DFT results

r2SCAN gives GdFeSi in P4/nmm an optical dielectric constant (real part, 633 nm) of 2.6 and an imaginary dielectric function ε$_2$(633 nm) of 15.

r2SCAN predicts that Mg$_5$Au$_3$Zn in P6$_3$/mcm has a Mg–Au nearest-neighbor distance of 2.70 angstrom, a shortest Mg–Mg bond length of 2.87 angstrom and a shortest Zn–Zn bond length of 2.87 angstrom.

r2SCAN gives Mn$_3$FeRh$_{12}$ in P4/mmm a 3d-projected local density of states at the Fermi level per eV per manganese atom of 0.49, a 3d-projected local density of states at the Fermi level per eV per iron atom of 0.35 and a 4d-projected local density of states at the Fermi level per eV per rhodium atom of 1.00.

r2SCAN+U shifted to the HSE06 gap predicts that Na$_3$Ni$_2$RuO$_6$ in C2/m has a calculated energy difference ΔE (absorption onset minus band gap) of 0.29 eV, a lowest photon energy with direct absorption coefficient α$_{dir}$ ≥ 10 μm⁻¹ of 2.24 eV, an optical absorption coefficient for vertical transitions at a wavelength of 589 nm of 0.00 per μm and an ideal solar cell efficiency η (thickness L = 0.5 μm, direct absorption) of 16.5 %.

r2SCAN predicts that Na$_2$SrPbF$_6$ in R3 has a V/N of 15.6 Å³/atom.

r2SCAN predicts that GdAuPb in F$\bar{4}$3m has a density of states at the Fermi energy of 0.022 per eV per atom.

r2SCAN+rVV10 shifted to the HSE06 gap predicts that C$_{10}$H$_{10}$Br$_2$HgN$_6$O$_2$ in P$\bar{1}$ has a long-wavelength refractive index of 1.86, a high-frequency dielectric constant of 3.46, a n(589 nm) of 1.92, a Δn (long-wavelength limit) of 0.390, a birefringence at a wavelength of 589 nm of 0.432 and an Abbe no. of 20.

r2SCAN gives Ti$_4$Ta$_2$C$_3$P$_3$ in C2/c a mean Bader basin volume V$_{Bader}$ of Ti of 8.7 Å3, a mean Bader basin volume V$_{Bader}$ of Ta of 12.0 Å3, a mean Bader basin volume V$_{Bader}$ of C of 12.9 Å3 and a mean Bader basin volume V$_{Bader}$ of P of 18.9 Å3.

r2SCAN gives the 119Sn Mössbauer spectrum of Ba$_2$Pt$_6$ZnSn in C2/m a δ$_{IS}$ (Sn, rel. to CaSnO$_3$ or SnO$_2$) of 1.52 mm/s, a quadrupole splitting (QS) at the Sn site of 1.55 mm/s, an electric field gradient (EFG) V$_{zz}$ at tin nuclei of -18.5 ×10²¹ V/m² and an EFG asymmetry parameter η at the Sn site of 0.28.

r2SCAN predicts that Ga$_2$SeS$_2$ in Cc has an elastic tensor component C$_{44}$ of 25.5 GPa, an elastic tensor component C$_{55}$ of 22.9 GPa, an elastic tensor component C$_{66}$ of 25.6 GPa, an elastic tensor component C$_{15}$ of -4.3 GPa, an elastic tensor component C$_{25}$ of 0.5 GPa and an elastic tensor component C$_{35}$ of -6.3 GPa.

r2SCAN gives AgNO3 in Pbca an electron effective mass along c of 1.0 m_e, an electron effective mass along [010] of 2.0 m_e and an electron mass parallel to the a-axis of 2.4 m_e.

r2SCAN+U gives In$_2$GaVO$_6$ in R3 a mean Bader basin volume V$_{Bader}$ of In of 11.8 Å3, a mean Bader basin volume V$_{Bader}$ of Ga of 7.2 Å3, a mean Bader basin volume V$_{Bader}$ of V of 8.0 Å3 and a mean Bader basin volume V$_{Bader}$ of O of 12.1 Å3.